DFT results

rutile lead(IV) oxide; r²SCAN; reflectance R at λ = 589 nm: 19.29 %; refractive index n (λ = 589 nm): 2.406; extinction coefficient κ (λ = 589 nm): 0.568; refractive index n (λ = 193 nm): 1.699; extinction coefficient κ (λ = 193 nm): 0.832; vs experiment: refractive index 2.229